DFT results

fluorinated wurtzite ZnO(10-10), with 11.9 F per nm², reaction Zn* + 2 F* + 2 CH3COOH(g) → Zn vacancy + Zn(CH3COO)2(g) + 2 HF(g) at a top Zn atom (originally bonded to 4 F and 1 O), 1.34 nm² cell by r2SCAN+rVV10 (remark: this method missed its lab check on which materials etch; the surface is metastable, as it has a lower form) → net reaction energy per atom removed 2.20 eV
wurtzite AlN doped with 16.7% Gd on the cation sites, (0001) film at +1% biaxial strain, one quasi-random Al40Gd8N48 cell, uniform polarization reversal through the layered hexagonal structure by HSE06 on r2SCAN+rVV10 geometries (remark: not checked against measurements) → polarization reversal barrier 365.3 meV per formula unit
In-Ga-Zn oxide (amorphous, 5:1:6 metal atomic ratio), O atom (bonded to 1 In, 1 Ga and 1 Zn at 1.84 to 2.14 Å), defect-free, quenched sample 4 by HSE06 on r2SCAN geometries (remark: such values missed their lab check; a learned potential made the glass) → ¹⁷O NMR quadrupolar coupling parameter C_Q -4.94 MHz
In-Ga-Zn oxide (amorphous, 5:1:3 metal atomic ratio), Zn atom (bonded to 4 O; 3.63 Å from the defect) at an O vacancy holding one H (charge +1; as H on metal; the missing O was bonded to 2 In, 1 Ga and 1 Zn; nearest metals Ga at 2.0 Å, In at 2.3 Å, In at 2.5 Å, Zn at 2.5 Å and In at 3.4 Å) by r2SCAN (remark: such values missed their lab check; a learned potential made the glass) → ⁶⁷Zn C_Q 27.6 MHz, EFG asymmetry parameter η 0.80
O vacancy near the Si(001)/SiO2 boundary (model no. 2), 1.4 Å into the Si from interface 1, total charge +1, reaction: Si-H-Si → Si-Si + H on a nearby anion by HSE06 + transition-state theory with a kT/h prefactor (remark: one path at one site in one model; not checked against measurements) → log10 of the ZPE-corrected forward rate constant in s⁻¹ at 125 °C -7.5, log10 of the ZPE-corrected forward rate constant in s⁻¹ at 400 °C 1.1, log10 of the ZPE-corrected reverse rate constant in s⁻¹ at 125 °C 0.7, log10 of the ZPE-corrected reverse rate constant in s⁻¹ at 400 °C 5.9
clean (110) surface of tungsten, surface W atom (bonded to 10 W, and to 2 C of the adsorbate; 0.1 Å above the adsorbate-free surface's top heavy atom) beside intact adsorbed pyrrole, coverage 0.88 per nm² by r2SCAN on r2SCAN+rVV10 geometries → atoms-in-molecules (AIM) charge on W in the ground state 0.25 e, Bader charge of W with the core hole (hole charge included) -0.32 e
bare, unpassivated NiSi(010) (space group No. 62, Pnma setting, b shortest), C atom (bonded to H and 2 C, and to Ni of the surface; one of 2 alike) of intact adsorbed aniline, coverage 0.89 per nm² by r2SCAN ΔSCF on r2SCAN+rVV10 geometries (remark: not checked against measurements; the thin slab distorts; the surface is metastable, as it has a lower form) → ΔE_B(C 1s) with Φ of the adsorbate-free surface added, referenced to the C site in gaseous PhNH2 bonded to H and 2 C at heavy-atom distances of 1.39 and 1.39 Å -0.53 eV, initial-state part of the C 1s shift (relative to C bonded to H and 2 C in gaseous aniline, 1.39 and 1.39 Å from its heavy neighbours, after adding the adsorbate-free surface's work function) 2.13 eV, final-state (screening) part of the C 1s shift (relative to C bonded to H and 2 C in gaseous aniline, 1.39 and 1.39 Å from its heavy neighbours, after adding the adsorbate-free surface's work function) -2.66 eV
(101) surface of α-cristobalite SiO2 with a single-silanol density of 4.9 nm⁻², etch step (*O)3Hf(OH) + HF(g) → (*O)3HfF + H2O(g) (HF replacing OH; Hf in place of the reacting Si atom), 1.63 nm² cell by rev-vdW-DF2//r2SCAN+rVV10 (remark: not checked against measurements; a lower adsorbed state, with the proton already passed, may exist) → energy change on adsorption of the intact reactant (negative if bound) -0.66 eV
Sn on In's site with added H near the interface of amorphous HfO2 on amorphous In2O3, 3.0 Å into the amorphous In2O3 from interface 1 by HISS (remark: one site in one model; shallow levels aren't counted; includes a wider rearrangement of the stack) → stable charge state at the VBM of amorphous In2O3 4 e, charge state of lowest formation energy at the conduction band minimum of amorphous In2O3 2 e
the reaction CH2CHC* → CH2* + CHC* on Co/Si-terminated CoSi(100) precovered with 9.4 SiCl per nm², 1.17 nm² cell by r2SCAN+rVV10//rev-vdW-DF2 (remark: not checked against measurements; the layer rearranges into a higher form than its reference, and a lower one may exist; the slab's lower magnetic state isn't used) → reaction energy for separately adsorbed reactants and products 0.26 eV
aqueous conversion of [ZnI(H2O)5]⁺ (octahedral, singlet) to [ZnI(H2O)4]⁺ (square pyramidal, singlet), balanced by liquid water by ωB97M-V/SMD//B3LYP-D4 with 12 explicit outer waters and a learned potential's vibrations (remark: not checked against measurements; unsure by about 10 kJ/mol) → standard Gibbs energy change at 25 °C 8.0 kJ mol⁻¹
the gas-phase dissociative electron attachment e⁻ + Mg(OEt)2 → Mg(OEt)⁻ + OEt by r2SCAN-D4//ωB97X-D3(BJ) (remark: not checked against measurements; a structure keeps a stray imaginary mode) → thermochemical threshold E_th(0 K) 2.62 eV